Computed values

low-density amorphous InGaZnO4 (5.53 g/cm³), O atom (bonded to 1 Ga and 3 Zn; to 1 In, 1 Ga and 2 Zn without the defect; 2.19 Å from the defect) at an O vacancy holding one H (charge -1; as H on metal; the missing O was bonded to 1 In, 2 Ga and 1 Zn; nearest metals Ga at 1.8 Å, In at 2.5 Å, Ga at 2.5 Å, Zn at 2.7 Å and Zn at 2.9 Å) by LAK on r²SCAN geometries (remark: such values missed their lab check; a learned potential made the glass; it may ionize in a larger cell; metals trap two of the electrons, and in HSE06 such forms are almost never as stable as charge +1; includes a lasting rearrangement of the glass) -> C_Q(¹⁷O) 3.24 MHz
amorphous multicomponent oxide with In, Ga and Zn cations in a mole ratio of 1:1:2, O atom (bonded to 1 In, 1 Ga and 1 Zn; 3.10 Å from the defect) at an O vacancy (charge 0; the missing O was bonded to 1 Ga and 2 Zn; nearest metals Ga at 1.5 Å, Zn at 1.6 Å, Zn at 1.7 Å, Zn at 3.2 Å and Ga at 3.3 Å) by DFT (r2SCAN) (remark: such values missed their lab check; a learned potential made the glass) -> C_Q(¹⁷O) 4.82 MHz, asymmetry parameter of the nuclear quadrupole interaction 0.59